DFT results

(110) TaRh4Al5 surface (P4/mmm), slab thickness = 4.2 Å by DFT-HSE06 => calculated energy gap 0.00 eV
(100) Cs2TlCl5 surface (I4mm), slab thickness = 11.6 Å by HISS+SOC => calculated energy gap 4.10 eV
MgY2F8 (C2/m), (001) surface, 4.3 Å film by HISS => calculated energy gap 10.42 eV
La6IrRhO14 (C2/m) by DFT-HSE06 (remark: doubtful) => calculated energy gap 0.92 eV
(101) Au8Al surface (I4/mmm), slab thickness = 3.6 Å by HSEsol => calculated energy gap 0.00 eV
Ba2CaSeO6 (Fm-3m) by DFT (LDA) => calculated energy gap 2.54 eV
MgCd3S2Se2 (Cm) by M06-HF => calculated energy gap 6.70 eV
(110) CuGaGe surface (F-43m), slab thickness = 8.2 Å by DFT-r2SCAN => calculated energy gap 0.00 eV
Si3GeS4 (C2) by evGW0@r2SCAN => calculated energy gap 1.22 eV
PbHg3Se4 (Pmn21) by sX-LDA => calculated energy gap 1.23 eV
(010) CdSiPAs surface (Cc), slab thickness = 4.1 Å by DFT-PBEsol => calculated energy gap 1.19 eV
monazite-type SrSeO4 by DFT-HSE06 => calculated energy gap 6.06 eV
BaSnZnSb2 (Cmc21) by DFT-HSE06 => calculated energy gap 0.00 eV
(11-20) BaIrIn2 surface (R3m), slab thickness = 7.0 Å by DFT-HSE06 => calculated energy gap 0.00 eV
Cs2HgTe2 (Ibam) by DFT-HSE06 => calculated energy gap 2.23 eV
(11-20) ScTlGeBr6 surface (P312), slab thickness = 14.0 Å by DFT-HSE06 => calculated energy gap 3.85 eV